Within Boltzmann transport at a constant relaxation time (r2SCAN's bands fitted to HSE06's, with spin-orbit coupling), tetragonal Cs2Cu2Se4Ti [P42/mcm] is found to have a conductivity effective mass m*c at 600 K for a hole concentration of 10²¹ cm⁻³ of 2.57 m_0, a S (p-type, 10²¹ cm⁻³, 600 K, constant τ) of 143 μV/K, an n-type power factor anisotropy at 600 K (best-axis peak over worst-axis value at the same doping) of 5.2, a p-type power factor anisotropy at 600 K (best-axis peak over worst-axis value at the same doping) of 1.6, a complexity factor Nv*K* for n-type doping of 10²¹ carriers/cm³ at 600 K of 0.3 and a Fermi surface complexity factor at a hole concentration of 10²¹ cm⁻³ and 600 K of 1.2.